[LAK ΔSCF on r2SCAN geometries] amorphous ZrO2 sandwiched between TiN(001) electrodes, Zr atom (bonded to 5 O at 1.98 to 2.29 Å and 1 N at 2.26 Å; 2.3 Å into the amorphous ZrO2 from the electrode's outer plane) in a stack (remark: atoms' shifts narrowly missed their lab check; one small model of the interface; the stack has a lower, rebuilt form; a final state screened by an electron from the metal, up to 1 eV under the poorly screened one; the oxide's binding energies are probably too high): Zr 3d BE shift vs. ZrF4(g) (solid from E_F, gas from E_vac) = -9.36 eV
[r2SCAN ΔSCF] TiN(111)/o-Hf0.5Zr0.5O2/TiN(111) capacitor with 5.6 excess O atoms/nm², Zr atom (bonded to 6 O at 2.10 to 2.41 Å and 1 C at 2.17 Å; bonded to the added C; 2.7 Å into the orthorhombic Hf0.5Zr0.5O2 from the electrode's outer plane that the polarization points away from) at C on O's site (1.4 Å outside the electrode's outer plane that the polarization points away from) in a stack (remark: atoms' shifts narrowly missed their lab check; one small model of the interface; the oxide has a head-to-head domain wall; a final state screened by an electron from the metal, up to 1 eV under the poorly screened one; the oxide's binding energies are probably too high): Zr 3d BE shift vs. ZrF4(g) (solid from E_F, gas from E_vac) = -9.62 eV